DFT results

| crystal | case | theory | remark | stable charge across the gap of amorphous InGaZn4O7 [e] |
|---|---|---|---|---|
| interstitial hydrogen near the interface between amorphous Al2O3 and the underlying amorphous InGaZn4O7 | 1.5 Å into the amorphous Al2O3 from interface 2, bonded to 1 O at charge +1, bonded to 2 In at charge -1 | HSE06 hybrid DFT | one site in one model; shallow levels aren't counted | 1 |
| an O vacancy near the interface of amorphous HfO2 on amorphous InGaZn4O7 | 1.0 Å into the amorphous HfO2 from interface 1, at a site bonded to 2 Hf + 1 Zn | HISS | one site in one model; shallow levels aren't counted; the defect moves or rebonds away from this site; a lower structure may be missing | 2 |